EuRh2Ge2 (europium rhodium germanide) (#139), (100) surface, film 8.2 angstroms in thickness
functional: PBEsol
surface formation energy: 1.61 J/m2

ordered Sc0.2In0.6Ga0.2N(100) (#44), film 6.9 angstroms in thickness
functional: r²SCAN+D3(BJ)-ATM
remark: doubtful: the cells may differ in a second way, such as a distortion that only some of them made, so their differences needn't come from the stated change
surface formation energy: 1.62 J/m2